Computed values

The silicon–hafnium complex (SiAl–HfAl) in aluminum nitride (charge +1, spin 1/2, about C1 symmetry, nucleus: N with 1 Si at 1.73 Å, 2 Al at 1.92 to 1.94 Å and 1 Hf at 2.13 Å, 2.13 Å from the atom with the most spin) was studied in r2SCAN on HSE06 geometries (remark: sensitive to the k-mesh), where its ¹⁴N nuclear quadrupole coupling constant equals -1.08 MHz and its local spin population from Voronoi analysis equals 0.062 electrons. Within r2SCAN on HSE06 geometries, the vacancy–carbon complex (VB–CN) in h-boron nitride (at the measured lattice, charge -1, spin 1/2, about C1 symmetry, nucleus: N with 2 B at 1.47 to 1.59 Å and 1 C at 1.59 Å, 1.59 Å from the atom with the most spin) (remark: a lower, rearranged state exists) is found to have a ¹⁴N nuclear quadrupole coupling constant of 3.53 MHz and a local spin population from Voronoi analysis of 0.049 electrons.